Simulation summary

- KLiMgTe2 (I-4m2): N12-SX mean electron mass 0.22 m_e
- Cu2ZrCl6 (R3): r2SCAN+D3(BJ) (remark: doubtful) mean electron mass 2.88 m_e
- MgZn7S8 (P3m1): mTASK mean electron mass 0.26 m_e
- BaCaSnF8 (Cm): DFT-PBEsol mean electron mass 0.78 m_e
- KNaSb2O4 (C2): r2SCAN+D3(BJ)-ATM mean electron mass 0.74 m_e
- SnTiO3 (P21/m): rVV10 (remark: doubtful) mean electron mass 1.75 m_e
- Sc4GaN5 (Immm): DFT-r2SCAN mean electron mass 0.32 m_e
- Ag2Al2Se3Te (C2): DFT-r2SCAN mean electron mass 0.16 m_e